Crystal & Symmetry & Theory & g(E_F) [per eV per atom] \\
\hline
PdTe2 & Pa-3 & r²SCAN & 0.42 \\